Co(NH₃)₂Cl₂ (C2/m) | r²SCAN+U+rVV10 | average atomic basin volume of cobalt from Bader analysis 10.5 Å³ | average atomic basin volume of nitrogen from Bader analysis 14.7 Å³ | average atomic basin volume of hydrogen from Bader analysis 3.4 Å³ | average atomic basin volume of chlorine from Bader analysis 28.1 Å³
Sr₂Ag₂Au (C2/m) | r2SCAN | D(EF) with spin-orbit interaction 0.44 per eV per atom